amorphous In-Zn oxide (In:Zn = 1:5), O atom (bonded to 1 In and 3 Zn; 2.96 Å from the defect) at an O vacancy with one H 4.0 Å away (charge -1; as H on metal; the missing O was bonded to 4 Zn; the metals nearest to the vacant site are In at 1.9 Å, Zn at 2.0 Å, Zn at 2.0 Å, Zn at 2.0 Å and In at 3.2 Å) | HSE06 on r²SCAN geometries (remark: such values missed their lab check; a learned potential made the glass; it may ionize in a larger cell; metals trap two of the electrons, and in HSE06 such forms are almost never as stable as charge +1) | ¹⁷O quadrupole coupling C_Q (eQV_zz/h): 3.56 MHz
amorphous Ga-Zn mixed oxide with a molar Ga-to-Zn ratio of 1:2, O atom (bonded to 1 Ga and 3 Zn; 3.18 Å from the defect) at an O vacancy (charge 0; the missing O was bonded to 1 Ga and 3 Zn; nearest metals Zn at 1.6 Å, Zn at 1.7 Å, Ga at 1.8 Å, Zn at 2.3 Å and Zn at 3.5 Å) | HSE06 on r²SCAN geometries (remark: such values missed their lab check; a learned potential made the glass) | ¹⁷O quadrupole coupling C_Q (eQV_zz/h): -3.50 MHz
amorphous Ga-Zn mixed oxide with a molar Ga-to-Zn ratio of 1:5, O atom (bonded to 4 Zn; 3.40 Å from the defect) at an O vacancy holding one H (charge -1; as H on metal; the missing O was bonded to 4 Zn; nearest metals Zn at 1.6 Å, Zn at 1.7 Å, Zn at 1.7 Å, Zn at 2.2 Å and Zn at 3.5 Å) | r2SCAN (remark: such values missed their lab check; a learned potential made the glass; metals trap two of the electrons, and in HSE06 such forms are almost never as stable as charge +1) | ¹⁷O quadrupole coupling C_Q (eQV_zz/h): 4.73 MHz | EFG tensor asymmetry: 0.55
In-Ga-Zn oxide (amorphous, 1:3:6 metal atomic ratio), O atom (bonded to 2 Ga and 1 Zn; 2.77 Å from the defect) at an O vacancy holding one H (charge -1; as H on metal; the missing O was bonded to 4 Zn; nearest metals Zn at 1.6 Å, Zn at 1.8 Å, Zn at 1.8 Å, Zn at 2.3 Å and Zn at 3.1 Å) | r2SCAN (remark: such values missed their lab check; a learned potential made the glass; metals trap two of the electrons, and in HSE06 such forms are almost never as stable as charge +1) | ¹⁷O quadrupole coupling C_Q (eQV_zz/h): 5.48 MHz | EFG tensor asymmetry: 0.59
In-Ga-Zn oxide (amorphous, 2:1:3 metal atomic ratio), O atom (bonded to 1 Ga and 3 Zn at 1.89 to 2.18 Å), quenched structure 5, no defects | r2SCAN (remark: such values missed their lab check; a learned potential made the glass; the sign means little, as η is near 1) | ¹⁷O quadrupole coupling C_Q (eQV_zz/h): 1.10 MHz | EFG tensor asymmetry: 1
amorphous Ga-Zn mixed oxide with a molar Ga-to-Zn ratio of 1:1, O atom (bonded to 2 Ga and 1 Zn; 3.35 Å from the defect) at an O vacancy (charge 0; the missing O was bonded to 1 Ga and 3 Zn; nearest metals Zn at 1.5 Å, Zn at 1.6 Å, Zn at 1.9 Å, Ga at 1.9 Å and Zn at 3.7 Å) | LAK on r²SCAN geometries (remark: such values missed their lab check; a learned potential made the glass) | ¹⁷O quadrupole coupling C_Q (eQV_zz/h): 4.66 MHz
amorphous In-Ga-Zn oxide (In:Ga:Zn = 3:2:1), O atom (bonded to 3 In at 2.04 to 2.10 Å), defect-free, quenched sample 5 | r2SCAN (remark: such values missed their lab check; a learned potential made the glass) | ¹⁷O quadrupole coupling C_Q (eQV_zz/h): 5.29 MHz | EFG tensor asymmetry: 0.64
non-crystalline InGaZnO4, O atom (bonded to 1 In and 3 Zn; 3.02 Å from the defect) at interstitial H (charge +1; as a hydroxyl; nearest metals Zn at 2.6 Å, In at 2.6 Å, Ga at 2.6 Å, In at 2.7 Å and Zn at 2.8 Å) | LAK on r²SCAN geometries (remark: such values missed their lab check; a learned potential made the glass; includes a lasting rearrangement of the glass) | ¹⁷O quadrupole coupling C_Q (eQV_zz/h): -2.27 MHz
amorphous Ga2O3, O atom (neighbours Ga at 1.78 Å (which has 4 O), Ga at 1.86 Å (4 O), Ga at 2.10 Å (5 O); 2.37 Å from the defect) at an O vacancy holding one H (charge +1; as H on metal; the missing O was bonded to 3 Ga; nearest metals Ga at 1.9 Å, Ga at 2.2 Å, Ga at 2.2 Å, Ga at 3.2 Å and Ga at 3.4 Å) | r2SCAN (remark: such values missed their lab check; a learned potential made the glass) | ¹⁷O quadrupole coupling C_Q (eQV_zz/h): 5.57 MHz | EFG tensor asymmetry: 0.64
amorphous In-Zn mixed oxide with a molar In-to-Zn ratio of 1:1, O atom (bonded to 2 In and 2 Zn at 1.97 to 2.27 Å), quenched structure 6, no defects | HSE06 on r²SCAN geometries (remark: such values missed their lab check; a learned potential made the glass) | ¹⁷O quadrupole coupling C_Q (eQV_zz/h): 4.11 MHz
amorphous In-Ga-Zn oxide (In:Ga:Zn = 2:1:1), O atom (bonded to 2 In, 1 Ga and 1 Zn; 2.97 Å from the defect) at an O vacancy with one H 3.4 Å away (charge -1; as H on metal; the missing O was bonded to 3 In and 1 Zn; the metals nearest to the vacant site are Ga at 1.6 Å, In at 1.7 Å, In at 2.4 Å, Zn at 3.0 Å and In at 3.6 Å) | HSE06 on r²SCAN geometries (remark: such values missed their lab check; a learned potential made the glass; metals trap two of the electrons, and in HSE06 such forms are almost never as stable as charge +1; the sign means little, as η is near 1) | ¹⁷O quadrupole coupling C_Q (eQV_zz/h): -1.77 MHz
amorphous In-Zn mixed oxide with a molar In-to-Zn ratio of 1:3, O atom (bonded to 2 In and 2 Zn; 2.80 Å from the defect) at an O vacancy with one H 2.1 Å away (charge -1; as H on metal; the missing O was bonded to 2 In and 2 Zn; the metals nearest to the vacant site are Zn at 1.7 Å, In at 2.0 Å, Zn at 2.3 Å, In at 2.6 Å and Zn at 2.6 Å) | r2SCAN (remark: such values missed their lab check; a learned potential made the glass; it may ionize in a larger cell; metals trap two of the electrons, and in HSE06 such forms are almost never as stable as charge +1) | ¹⁷O quadrupole coupling C_Q (eQV_zz/h): 4.28 MHz | EFG tensor asymmetry: 0.44
amorphous In-Ga mixed oxide with a molar In-to-Ga ratio of 1:5, O atom (bonded to 3 Ga; 2.62 Å from the defect) at interstitial H (charge -1; as a hydroxyl; nearest metals Ga at 2.3 Å, Ga at 2.5 Å, Ga at 2.6 Å, Ga at 2.7 Å and Ga at 2.7 Å) | r2SCAN (remark: such values missed their lab check; a learned potential made the glass; metals trap two of the electrons, and in HSE06 such forms are almost never as stable as charge +1; includes a lasting rearrangement of the glass) | ¹⁷O quadrupole coupling C_Q (eQV_zz/h): 7.38 MHz | EFG tensor asymmetry: 0.20
amorphous In-Ga-Zn oxide (In:Ga:Zn = 1:3:2), O atom (bonded to 1 Ga and 3 Zn; to 1 Ga and 2 Zn without the defect; 2.89 Å from the defect) at an O vacancy (charge 0; the missing O was bonded to 1 In, 2 Ga and 1 Zn; nearest metals In at 1.6 Å, Ga at 2.0 Å, Zn at 2.1 Å, Ga at 2.2 Å and Zn at 3.6 Å) | LAK on r²SCAN geometries (remark: such values missed their lab check; a learned potential made the glass; the sign means little, as η is near 1) | ¹⁷O quadrupole coupling C_Q (eQV_zz/h): 3.72 MHz
amorphous In-Ga mixed oxide with a molar In-to-Ga ratio of 1:1, O atom (bonded to 3 In and 1 Ga; 2.83 Å from the defect) at an O vacancy with one H 2.1 Å away (charge -1; as H on metal; the missing O was bonded to 3 Ga; the metals nearest to the vacant site are Ga at 1.7 Å, In at 1.7 Å, Ga at 2.7 Å, Ga at 3.3 Å and Ga at 3.4 Å) | r2SCAN (remark: such values missed their lab check; a learned potential made the glass; metals trap two of the electrons, and in HSE06 such forms are almost never as stable as charge +1; includes a lasting rearrangement of the glass) | ¹⁷O quadrupole coupling C_Q (eQV_zz/h): -2.62 MHz | EFG tensor asymmetry: 0.89
amorphous In-Zn mixed oxide with a molar In-to-Zn ratio of 2:1, O atom (bonded to 2 In and 2 Zn; 2.58 Å from the defect) at an O vacancy holding one H (charge -1; as H on metal; the missing O was bonded to 4 In; nearest metals In at 2.0 Å, In at 2.2 Å, In at 2.3 Å, In at 2.6 Å and Zn at 3.5 Å) | r2SCAN (remark: such values missed their lab check; a learned potential made the glass; it may ionize in a larger cell; metals trap two of the electrons, and in HSE06 such forms are almost never as stable as charge +1) | ¹⁷O quadrupole coupling C_Q (eQV_zz/h): 3.13 MHz | EFG tensor asymmetry: 0.59
amorphous In-Zn mixed oxide with a molar In-to-Zn ratio of 1:2, O atom (bonded to 1 In and 3 Zn; 2.96 Å from the defect) at an O vacancy holding one H (charge -1; as H on metal; the missing O was bonded to 2 In and 2 Zn; nearest metals In at 1.9 Å, Zn at 2.1 Å, Zn at 2.1 Å, In at 2.2 Å and Zn at 3.5 Å) | LAK on r²SCAN geometries (remark: such values missed their lab check; a learned potential made the glass; it may ionize in a larger cell; metals trap two of the electrons, and in HSE06 such forms are almost never as stable as charge +1) | ¹⁷O quadrupole coupling C_Q (eQV_zz/h): 1.25 MHz
amorphous In-Ga oxide (In:Ga = 1:2), O atom (bonded to 3 In and 1 Ga; 2.27 Å from the defect) at an O vacancy holding one H (charge -1; as H on metal; the missing O was bonded to 3 In and 1 Ga; nearest metals Ga at 1.8 Å, In at 2.2 Å, In at 2.4 Å, In at 2.7 Å and Ga at 2.8 Å) | LAK on r²SCAN geometries (remark: such values missed their lab check; a learned potential made the glass; metals trap two of the electrons, and in HSE06 such forms are almost never as stable as charge +1; includes a lasting rearrangement of the glass) | ¹⁷O quadrupole coupling C_Q (eQV_zz/h): 2.57 MHz
amorphous Ga-Zn mixed oxide with a molar Ga-to-Zn ratio of 2:1, O atom (bonded to 2 Ga and 1 Zn at 1.85 to 1.94 Å), quenched structure 7, no defects | HSE06 on r²SCAN geometries (remark: such values missed their lab check; a learned potential made the glass) | ¹⁷O quadrupole coupling C_Q (eQV_zz/h): 5.43 MHz
In-Ga-Zn oxide (amorphous, 2:3:1 metal atomic ratio), O atom (bonded to 1 In and 2 Ga at 1.84 to 2.19 Å), quenched structure 6, no defects | HSE06 on r²SCAN geometries (remark: such values missed their lab check; a learned potential made the glass) | ¹⁷O quadrupole coupling C_Q (eQV_zz/h): 5.16 MHz
amorphous In-Ga oxide (In:Ga = 2:1), O atom (bonded to 3 In and 1 Ga at 2.12 to 2.34 Å), defect-free, quenched sample 3 | r2SCAN (remark: such values missed their lab check; a learned potential made the glass) | ¹⁷O quadrupole coupling C_Q (eQV_zz/h): -1.25 MHz | EFG tensor asymmetry: 0.57
In-Ga-Zn oxide (amorphous, 5:1:6 metal atomic ratio), O atom (bonded to 1 In and 3 Zn; 2.73 Å from the defect) at an O vacancy holding two H (charge 0; as two H on metals; the missing O was bonded to 4 Zn; nearest metals Zn at 1.9 Å, Zn at 1.9 Å, Zn at 1.9 Å, Zn at 2.2 Å and Ga at 3.5 Å) | HSE06 on r²SCAN geometries (remark: such values missed their lab check; a learned potential made the glass; the sign means little, as η is near 1) | ¹⁷O quadrupole coupling C_Q (eQV_zz/h): -2.60 MHz
In-Ga-Zn oxide (amorphous, 1:4:1 metal atomic ratio), O atom (neighbours Ga at 1.82 Å (which has 4 O), Ga at 1.93 Å (5 O), In at 2.22 Å (2 O); 3.57 Å from the defect) at an O vacancy holding one H (charge -1; as H on metal; the missing O was bonded to 1 In and 2 Ga; nearest metals Ga at 1.8 Å, Ga at 2.0 Å, In at 2.5 Å, Zn at 3.3 Å and Ga at 3.4 Å) | HSE06 on r²SCAN geometries (remark: such values missed their lab check; a learned potential made the glass; it may ionize in a larger cell; metals trap two of the electrons, and in HSE06 such forms are almost never as stable as charge +1) | ¹⁷O quadrupole coupling C_Q (eQV_zz/h): 5.18 MHz | EFG tensor asymmetry: 0.66
amorphous In-Zn mixed oxide with a molar In-to-Zn ratio of 5:1, O atom (bonded to 3 In; 3.69 Å from the defect) at interstitial H (charge -1; as a hydroxyl; nearest metals In at 2.6 Å, In at 2.8 Å, In at 2.8 Å, In at 2.8 Å and In at 2.8 Å) | HSE06 on r²SCAN geometries (remark: such values missed their lab check; a learned potential made the glass; it may ionize in a larger cell; metals trap two of the electrons, and in HSE06 such forms are almost never as stable as charge +1; includes a lasting rearrangement of the glass; the sign means little, as η is near 1) | ¹⁷O quadrupole coupling C_Q (eQV_zz/h): 4.21 MHz
amorphous In2O3, O atom (bonded to 4 In; 3.54 Å from the defect) at an O vacancy (charge +2; the missing O was bonded to 4 In; nearest metals In at 2.1 Å, In at 2.3 Å, In at 2.6 Å, In at 2.7 Å and In at 3.3 Å) | r2SCAN (remark: such values missed their lab check; a learned potential made the glass) | ¹⁷O quadrupole coupling C_Q (eQV_zz/h): -1.27 MHz | EFG tensor asymmetry: 0.20
In-Ga-Zn oxide (amorphous, 1:2:1 metal atomic ratio), O atom (bonded to 2 In and 1 Ga; 2.31 Å from the defect) at an O vacancy with one H 3.5 Å away (charge -1; as H on metal; the missing O was bonded to 1 In and 2 Ga; the metals nearest to the vacant site are In at 1.5 Å, Ga at 1.7 Å, In at 2.6 Å, Ga at 2.9 Å and Ga at 3.2 Å) | r2SCAN (remark: such values missed their lab check; a learned potential made the glass; metals trap two of the electrons, and in HSE06 such forms are almost never as stable as charge +1) | ¹⁷O quadrupole coupling C_Q (eQV_zz/h): 3.33 MHz | EFG tensor asymmetry: 0.27
In-Ga-Zn oxide (amorphous, 4:1:1 metal atomic ratio), O atom (bonded to 3 In and 1 Zn; 3.00 Å from the defect) at an O vacancy (charge 0; the missing O was bonded to 3 In; nearest metals In at 1.7 Å, In at 2.1 Å, In at 2.5 Å, In at 3.1 Å and In at 3.1 Å) | LAK on r²SCAN geometries (remark: such values missed their lab check; a learned potential made the glass; it may ionize in a larger cell; the sign means little, as η is near 1) | ¹⁷O quadrupole coupling C_Q (eQV_zz/h): 2.26 MHz
amorphous In-Ga-Zn oxide (In:Ga:Zn = 3:1:1), O atom (bonded to 2 In and 1 Ga; 2.42 Å from the defect) at interstitial H (charge -1; as H on metal; nearest metals Zn at 1.6 Å, In at 2.0 Å, In at 2.7 Å, Ga at 3.1 Å and In at 3.4 Å) | r2SCAN (remark: such values missed their lab check; a learned potential made the glass; usually not the lowest form at this charge) | ¹⁷O quadrupole coupling C_Q (eQV_zz/h): 5.57 MHz | EFG tensor asymmetry: 0.39
amorphous Ga-Zn mixed oxide with a molar Ga-to-Zn ratio of 5:1, O atom (bonded to 3 Ga and 1 Zn; to 2 Ga and 2 Zn without the defect; 3.39 Å from the defect) at interstitial H (charge +1; as a hydroxyl; nearest metals Ga at 2.4 Å, Ga at 2.4 Å, Ga at 2.5 Å, Ga at 2.9 Å and Zn at 3.1 Å) | HSE06 on r²SCAN geometries (remark: such values missed their lab check; a learned potential made the glass) | ¹⁷O quadrupole coupling C_Q (eQV_zz/h): -3.62 MHz